crystal  case  functional  net spin on the atom (in its Voronoi cell) [electrons]  net s spin on the atom (in its PAW sphere) [electrons]  net p spin on the atom (in its PAW sphere) [electrons]  net d spin on the atom (in its PAW sphere) [electrons]
c-Si  substitutional Mg (MgSi), charge +1, spin 3/2, about Td symmetry, nucleus: Si with 3 Si at 2.33 Å and 1 Mg at 2.59 Å, 2.59 Å from the atom with the most spin, mean of 4 alike  HSE06  0.324  0.009  0.130  0.003